Simulation summary

Li3Rh6SiGe2 in Immm; hybrid DFT (HSE06); formation energy: -0.92 eV/atom
K2CaPbO4 in P2/m; DFT (r2SCAN); calculated smallest direct gap: 1.748 eV
Zn4S3Se in P-4m2, tetragonal, at 16 GPa; DFT-PBEsol; volume: 17.2 Å³/atom
TiCoRhCu in F-43m, cubic; MACE-MPA-0 (machine-learned potential); formation energy: -0.32 eV/atom
bronze-phase TiO2; DFT (r2SCAN); calculated smallest direct gap: 3.392 eV; vs measured: TiO2 (anatase, I41/amd): smallest direct gap = 3.5 eV
CsAlSi in P-6m2, hexagonal; DFT-PBEsol (remark: doubtful: two programs disagree under PBEsol); mean lattice thermal conductivity at 300 K: 7.707 W/(m K); lattice thermal conductivity across the c axis at 300 K: 10.36 W/(m K); lattice thermal conductivity along the c axis at 300 K: 2.403 W/(m K); mean lattice thermal conductivity at 300 K with a single isotope of each element: 7.757 W/(m K)
SrCaN4 in C2, monoclinic, +1% uniaxial strain along [010]; hybrid DFT (HSE06); calculated band gap: 0.00 eV
Pb2HfOS3 in Immm, orthorhombic; AM05; lowest optical phonon at the zone centre (negative if imaginary): -117.6 cm⁻¹
Mg6RhIn2 in P-62m; vdW-DF-cx; density of states within about 0.2 eV of the Fermi level: 0.341 states/eV per atom
Na2LiAg2AuC6 in C2, monoclinic; hybrid DFT (HSE06); formation energy: 0.33 eV/atom
CuAl7 in C2/m, monoclinic; hybrid DFT (HSE06) (remark: doubtful: it includes the strain energy of another functional's geometry); formation energy: -0.02 eV/atom
AuCu in I41/amd, tetragonal; DFT (r2SCAN); density of states within about 0.2 eV of the Fermi level: 0.271 states/eV per atom; mean Fermi velocity: 11.80 10⁵ m/s
Al2AsSb in P3m1, trigonal, -1% biaxial strain in the (0001) plane; DFT (r2SCAN); volume: 25.7 Å³/atom
Cs2MnF2Cl4 in I4/mmm; DFT-PBEsol; mean electron effective mass: 1.22 m_e
Ba2Ca3Ge in R-3m, rhombohedral; DFT-PBEsol; formation energy: -0.13 eV/atom
YCuOTe in P4/nmm, tetragonal; LDA+U; hole mass (harmonic mean over directions): 0.397 m_e